First-principles data

compound & space group & method & average volume per atom [A^3/atom] \\
\hline
Hf3ZrNb2N6 & P-6m2, no. 187 & MS-PBEl & 11.3 \\